DFT results

r2SCAN+rVV10 run on K₃Sc₃NpS₈ (R3̄m) finished: mean electron effective mass = 3.60 electron masses
r2SCAN+rVV10 run on Tl₂TbDySe₄ (P2/m) finished: mean electron effective mass = 0.79 electron masses
r2SCAN+rVV10 run on Ag3BiSe3 (R-3) finished: mean electron effective mass = 0.28 electron masses
r2SCAN meta-GGA run on LiBa₂Fe₂N₃ (C2/c) finished: mean electron effective mass = 2.40 electron masses
r2SCAN+rVV10 run on K2Ni3Te4 (Fmmm) finished: mean electron effective mass = 0.61 electron masses
r2SCAN meta-GGA run on SrAlO(BO₃) (Pccn) finished: mean electron effective mass = 0.52 electron masses
r2SCAN+U run on ZnMnSnO₄ (P4₁22) finished: mean electron effective mass = 0.28 electron masses
r2SCAN+rVV10 run on C₁₃H₉CoNO₅ (C2/c) finished: mean electron effective mass = 3.90 electron masses
r2SCAN meta-GGA run on RaAgF4 (I4/mcm) finished: mean electron effective mass = 21.00 electron masses
r2SCAN+rVV10 run on Ba₅P₃H (P6₃/mcm) finished: mean electron effective mass = 0.55 electron masses
r2SCAN meta-GGA run on K₂MgSnO₄ (I4̄) finished: mean electron effective mass = 0.45 electron masses
r2SCAN meta-GGA run on Pt₃V₂S₈ (Pbam) finished: mean electron effective mass = 0.81 electron masses
r2SCAN+rVV10 run on KTlBr₄ (Pnna) finished: mean electron effective mass = 0.47 electron masses
r2SCAN meta-GGA run on KAl₂O₂(PO₄) (C2/c) finished: mean electron effective mass = 0.49 electron masses
r2SCAN meta-GGA run on BaTiO₃ (P2₁/m) finished: mean electron effective mass = 3.00 electron masses [experiment: BaTiO3 (phase not stated): electron mass 10 m_e (smallest effective mass, slightly oxygen-deficient)]
r2SCAN meta-GGA run on SnGe₃O₈ (Immm) finished: mean electron effective mass = 0.25 electron masses